Computed values

rev-vdW-DF2//r2SCAN+rVV10 gives the etch step (*Si)2(*SiI)SiI + I2(g) → (*Si)(*SiI)SiI2 + *SiI (I2 breaking the Si-Si back bond) on I/Si(100)-(2×1) with I-Si-Si-I dimers (periodic slab with a lateral area of 1.18 nm²) (remark: not checked against measurements; a ligand bridges two atoms, which the equation doesn't show; includes the strain of a crowded layer) a relative energy of the product (separated reactants = 0) of 2.11 eV. optB88-vdW//rev-vdW-DF2 gives N<sub>2</sub>H<sub>4</sub>* + F* → NH<sub>2</sub>NH* + HF* over Mo(110) at an F precoverage of 10.7 per nm² (simulation cell of 1.12 nm² in the surface plane) (remark: not checked against measurements; the layer rearranges into a higher form than its reference, and a lower one may exist; an adsorbed state may be short-lived; the layer has a lower arrangement that the search missed) a Δ<sub>r</sub>E for separately adsorbed species of 0.55 eV. optB88-vdW//rev-vdW-DF2 gives the reaction RuCp(CO)2* → Ru(CO)2* + (Cp)* on Ru(0001) (remark: this method puts whole depositions too far uphill) a Δ<sub>r</sub>E for separately adsorbed species of -0.08 eV. rev-vdW-DF2//r2SCAN+rVV10 predicts that the reaction Ru(tmm)(CO)3 → Ru(tmm)(CO)2* + CO (Ru(tmm)(CO)3 = tricarbonyl(trimethylenemethane)ruthenium) at a full inhibitor layer of ethanol (bound by EtOH + OH* → C2H5O* + H2O; 5.4 per nm²), less one molecule per cell, on amorphous Al2O3 with 7.2 OH per nm² (1.11 nm² cell) (remark: not checked against measurements; a product has no bond to the surface, and might desorb; one patch of a glass that a learned potential made; the slab has a lower form) has an adsorbed-product state energy with respect to the isolated reactants of 2.02 eV and a reaction energy including product desorption, relative to the separated reactants of 2.03 eV.